GGA-PBE gives monoclinic C8Si7Sn (Pm) ([010]–[001] shear strain: +6.75%) a mean electron mass of 0.36 electron masses.

GGA-PBEsol predicts that orthorhombic Cl3HRb4 (Imma) has a mean electron mass of 0.78 electron masses.

DFT-LDA gives trigonal BeCdClN (P3m1) a mean electron mass of 0.22 electron masses.

rev-vdW-DF2 predicts that MgZnSSe (P3m1) (at 1.5 GPa) has a mean electron mass of 0.18 electron masses.

GLLB-SC predicts that orthorhombic CdSe4Zn3 (Pmm2) has a mean electron mass of 0.11 electron masses.

r2SCAN+rVV10 gives a sheet of Pb3Ge5S3Se5 (on the lattice of Sn3Ge5S3Se5) a mean electron mass of 0.48 electron masses.

PBE+D3 gives trigonal GaIn3Te4 (P3m1) ((0001) in-plane biaxial strain of -3%, no out-of-plane cell relaxation) (remark: doubtful) a mean electron mass of 0.07 electron masses.

DFT-LDA gives monoclinic Pb4S2SeTe (Pm) a mean electron mass of 0.24 electron masses.

DFT-LDA gives AlGa2P2As (Imm2) (remark: doubtful) a mean electron mass of 0.35 electron masses.

GGA-PBE predicts that orthorhombic AuCsSe (Cmcm) ((001)-plane biaxial strain: +2.25%) has a mean electron mass of 0.52 electron masses.

GGA-PBEsol gives tetragonal HfO4Sn (P-421m) (uniaxial strain ∥ [110]: +1.5%) a mean electron mass of 0.38 electron masses.

rev-vdW-DF2 gives WMo3Se3Te5 (P3m1) a mean electron mass of 0.68 electron masses.

r2SCAN meta-GGA gives NaLaHf2O6 (I-42m) (+1% biaxial strain in the (110) plane) a mean electron mass of 1.34 electron masses.

PW91 gives rhombohedral AlAsGaSb (R3m) (remark: doubtful: the gap is so narrow that the bands may be inverted) a mean electron mass of 0.05 electron masses.

r2SCAN meta-GGA gives orthorhombic BrCsI5RbSi (Imm2) ((001)-plane biaxial strain: +2.4%) a mean electron mass of 0.35 electron masses.

GGA-PBE predicts that cubic zirconia has a mean electron mass of 0.83 electron masses.

GGA-PBEsol gives rhombohedral GaIn3O6 (R3) a mean electron mass of 0.16 electron masses.

GGA-PBEsol predicts that orthorhombic hafnium titanate (Pmc21) ((100)-plane biaxial strain: -0.75%) has a mean electron mass of 1.54 electron masses.

DFT-LDA predicts that MgHfO3 (P4mm) has a mean electron mass of 0.39 electron masses.

PBE+D3(BJ) predicts that monoclinic Cl2Se3 (P21/c) (remark: doubtful) has a mean electron mass of 0.95 electron masses.

mBJ predicts that GeZr2TiO8 (Pmm2) has a mean electron mass of 0.99 electron masses.

DFT-LDA predicts that tetragonal Ge2MgO4Sn (I4mm) has a mean electron mass of 0.63 electron masses.

GGA-PBE predicts that trigonal C2SiTi (P3m1) ((0001)-plane biaxial strain: +3%) (remark: doubtful) has a mean electron mass of 0.87 electron masses.

GGA-PBE gives yttrium hafnate pyrochlore (+1% [110] uniaxial strain, lateral dimensions fixed) (remark: doubtful: the differences between the cells may be largely numerical noise or rounding) a mean electron mass of 0.63 electron masses.